Computed values

Task: estimate the B3PW91 result for In₂GaAlN₄ (indium gallium aluminum nitride) in Amm2 (uniaxial [100] strain of +0.5%).
Answer: strong-absorption edge at α = 10 × 10⁴ cm⁻¹ 3.237 eV, R at 589 nm 18.20 %, refractive index n (λ = 589 nm) 2.488, extinction coefficient k at 589 nm 0.005, refractive index n (λ = 193 nm) 2.618 and extinction coefficient k at 193 nm 0.749

Q: What does DFT (PBEsol) give for Cs2AlGaC4O12 in P-1 (+1% uniaxial strain along [100])?
A: The strong-absorption edge at α = 10 × 10⁴ cm⁻¹ is 5.181 eV, the R at 589 nm is 7.646 %, the refractive index n (λ = 589 nm) is 1.764, the extinction coefficient k at 589 nm is 0.000, the refractive index n (λ = 193 nm) is 2.133 and the extinction coefficient k at 193 nm is 0.547.

Q: What does DD-r2SCANH give for Rb₂AgBiF₆ (rubidium silver bismuth fluoride) in Fm3̄m (in the Rb₂AgYF₆ lattice)?
A: The strong-absorption edge at α = 10 × 10⁴ cm⁻¹ is 6.653 eV, the R at 589 nm is 4.512 %, the refractive index n (λ = 589 nm) is 1.539, the extinction coefficient k at 589 nm is 0.000, the refractive index n (λ = 193 nm) is 1.925 and the extinction coefficient k at 193 nm is 0.000.

Experimentally, unstrained SiO2 (coesite, C2/c) has a refractive index of 1.59 (at 589 nm, mean index).
Q: What does DFT (PBEsol) give for coesite (SiO₂) in C2/c ((100) biaxial strain, ε = +1%)?
A: The strong-absorption edge at α = 10 × 10⁴ cm⁻¹ is 7.398 eV, the R at 589 nm is 6.089 %, the refractive index n (λ = 589 nm) is 1.655, the extinction coefficient k at 589 nm is 0.000, the refractive index n (λ = 193 nm) is 1.898 and the extinction coefficient k at 193 nm is 0.004.

Q: What does DFT (PBEsol) give for Y₆WO₁₂ (yttrium tungsten oxide) in R3̄ (under 8 GPa pressure)?
A: The strong-absorption edge at α = 10 × 10⁴ cm⁻¹ is 3.654 eV, the R at 589 nm is 16.11 %, the refractive index n (λ = 589 nm) is 2.341, the extinction coefficient k at 589 nm is 0.000, the refractive index n (λ = 193 nm) is 2.509 and the extinction coefficient k at 193 nm is 0.718.

In experiments on TiS2 (P-3m1), the refractive index is 3.79 (at 589 nm, only one index listed).
Q: What does r2SCAN+rVV10 give for TiS2 in P63/mmc (remark: doubtful: so small a gap may close between the k-points)?
A: The strong-absorption edge at α = 10 × 10⁴ cm⁻¹ is 1.250 eV, the R at 589 nm is 26.97 %, the refractive index n (λ = 589 nm) is 2.875, the extinction coefficient k at 589 nm is 0.855, the refractive index n (λ = 193 nm) is 1.206 and the extinction coefficient k at 193 nm is 1.775.

Task: estimate the HSE06 hybrid DFT result for NaCd₂InS₄ (sodium cadmium indium sulfide) in Pmm2.
Answer: strong-absorption edge at α = 10 × 10⁴ cm⁻¹ 3.189 eV, R at 589 nm 17.04 %, refractive index n (λ = 589 nm) 2.403, extinction coefficient k at 589 nm 0.081, refractive index n (λ = 193 nm) 2.409 and extinction coefficient k at 193 nm 1.229

Q: What does TPSS give for Mg4ZnHgAs4 in P3m1 (-4.5% uniaxial strain along [0001])?
A: The strong-absorption edge at α = 10 × 10⁴ cm⁻¹ is 1.381 eV, the R at 589 nm is 43.14 %, the refractive index n (λ = 589 nm) is 4.397, the extinction coefficient k at 589 nm is 1.343, the refractive index n (λ = 193 nm) is 0.918 and the extinction coefficient k at 193 nm is 2.425.